First-principles data

1. SnTiCd2O6 [R3, rhombohedral]: PBEsol CBM effective mass 0.32 m0
2. GaAlO3 [R3c]: LAK CBM effective mass 0.34 m0
3. SnSiO4 [C2]: r²SCAN CBM effective mass 0.62 m0
4. Mg2BaP2 [P-3m1, trigonal], under biaxial strain of +2.25% in the (0001) plane: WC CBM effective mass 0.37 m0
5. SnMgO2 [P4/nmm, tetragonal]: PBE+D3(BJ) (remark: doubtful) CBM effective mass 0.54 m0
6. Zr3Sr2BaO9 [P4/mmm, tetragonal]: r²SCAN CBM effective mass 0.52 m0
7. rock-salt cesium bromide: PW91 CBM effective mass 0.37 m0
8. vacancy-ordered double perovskite cesium hexabromopalladate(IV) [Fm-3m, cubic]: WC CBM effective mass 0.53 m0
9. CdPbSeTe [Pmm2]: PW91 CBM effective mass 0.28 m0
10. Ga2AlYN4 [I-4, tetragonal]: optB88-vdW CBM effective mass 0.26 m0
11. VAlCa2O6 [Fm-3m, cubic], at 6 GPa: r²SCAN (remark: doubtful) CBM effective mass 1.23 m0
12. AlGaBP3 [C222_1, orthorhombic]: WC CBM effective mass 0.34 m0
13. ScAsSe2Te [R3m, rhombohedral]: PBE (remark: doubtful: the gap is so narrow that the bands may be inverted) CBM effective mass 0.57 m0
14. Cd5SeTe4 [R3m, rhombohedral], under biaxial strain of -1.2% in the (0001) plane: PBEsol CBM effective mass 0.05 m0
15. LuSc2AlN4 [I-4m2]: r²SCAN (remark: doubtful) CBM effective mass 0.25 m0
16. Al3PAs2 [P3m1]: WC CBM effective mass 0.31 m0
17. K3Br2I [I4/mmm, tetragonal]: PBE CBM effective mass 0.37 m0
18. Cu3In2AlO6 [C2/m], +4.5% biaxial strain in the (010) plane: PBE CBM effective mass 0.47 m0
19. Cd2GeSiN4 [Pc, monoclinic], keeping the Cd2SnSiN4 lattice: PBE CBM effective mass 0.15 m0
20. Ge3Si3N8 [R3, rhombohedral]: PBE CBM effective mass 0.34 m0
21. NiHfO3 [R-3], on the lattice of NiTiO3: AM05 CBM effective mass 1.56 m0
22. paraelectric lithium tantalate, at 8 GPa: AM05 CBM effective mass 0.63 m0
23. TiAl2SrO6 [P4/mmm, tetragonal]: LDA CBM effective mass 0.87 m0
24. alpha-NaAlO2 [R-3m], +2.4% biaxial strain in the (0001) plane: PBE CBM effective mass 0.37 m0
25. GaInAsP [Cm, monoclinic], under biaxial strain of -3% in the (010) plane: PBEsol (remark: doubtful: the gap is so narrow that the bands may be inverted) CBM effective mass 0.06 m0
26. TiZrBa2O6 [Fm-3m, cubic]: SCAN CBM effective mass 0.67 m0
27. AgAu3S2 [C2/m]: PBE+D3(BJ) (remark: doubtful: the gap is so narrow that the bands may be inverted) CBM effective mass 0.31 m0
28. K3InCl6 [Fm-3m]: PBEsol CBM effective mass 0.47 m0
29. Sc2ZnO4 [Fd-3m]: LDA CBM effective mass 0.41 m0
30. TaGaBa2O6 [P4/mmm, tetragonal]: r²SCAN (remark: doubtful) CBM effective mass 0.45 m0
31. SnGeSTe [R3m], +1.12% shear strain between [1-100] and [0001]: SCAN CBM effective mass 0.20 m0
32. anatase titanium dioxide, under biaxial strain of -0.5% in the (110) plane: RPBE CBM effective mass 0.61 m0 [experiment: unstrained TiO2 (anatase, I41/amd): electron mass 1 m_e (approximate)]